HSE06 gives TiRh4Al3 (P4/mmm) a density of states within about 0.2 eV of the Fermi energy of 0.344 states/eV per atom.
HSE06 predicts that Ti3SiC (#221) has a density of states within about 0.2 eV of the Fermi energy of 0.644 states/eV per atom, a polycrystalline shear modulus in the Voigt-Reuss-Hill approximation of 8.24 GPa, an aggregate Young's modulus Y (VRH) of 24.36 GPa, an elastic constant C11 of 194.3 GPa, an elastic constant C12 of 175.4 GPa and an elastic constant C44 of 7.51 GPa.
LDA predicts that GaNb (#63) (-0.5% biaxial strain in the (010) plane) (remark: doubtful: the average over energy may be far from the value at the Fermi level itself, and can even change the other way) has a density of states within about 0.2 eV of the Fermi energy of 0.258 states/eV per atom.
LDA gives Au2Nb3 (#139) a density of states within about 0.2 eV of the Fermi energy of 0.676 states/eV per atom.
HSE06 predicts that CuAuSc2Ge2 (#156) has a density of states within about 0.2 eV of the Fermi energy of 0.128 states/eV per atom.
r²SCAN gives PbSi3C3Sn (#6) (on the lattice of GeSi3C3Sn) a density of states within about 0.2 eV of the Fermi energy of 0.172 states/eV per atom.
MS2 gives Sc2Ag3 (I4/mmm) (at 2.5 GPa) a density of states within about 0.2 eV of the Fermi energy of 0.600 states/eV per atom.
rev-vdW-DF2 predicts that Cd2Al2Ba (#139) has a density of states within about 0.2 eV of the Fermi energy of 0.433 states/eV per atom.
r²SCAN gives Fe2AlGe (P4/mmm) a density of states within about 0.2 eV of the Fermi energy of 0.698 states/eV per atom, a mean carrier speed at the Fermi energy of 3.327 10⁵ m/s, a spin polarisation in the vicinity of the Fermi level of -46.17 % and a largest local magnetic moment (spin contribution) of 0.174 μB.
rev-vdW-DF2 predicts that CsVTe3 (C2221) (on the lattice of CsVSe3) has a density of states within about 0.2 eV of the Fermi energy of 0.285 states/eV per atom.
PBEsol predicts that LaAl4 (#139) (on the lattice of Mg4La) has a density of states within about 0.2 eV of the Fermi energy of 0.651 states/eV per atom, a direction-averaged Drude plasma frequency of 5.283 eV, a product of resistivity and electron mean free path, averaged over directions of 11.71 10⁻¹⁶ Ω m², a ρλ figure of merit for basal-plane transport of 12.66 10⁻¹⁶ Ω m² and a (ρλ)_c of 10.18 10⁻¹⁶ Ω m².
HSE06 predicts that NiZnScY (#216) has a density of states within about 0.2 eV of the Fermi energy of 0.523 states/eV per atom and a mean carrier speed at the Fermi energy of 5.310 10⁵ m/s.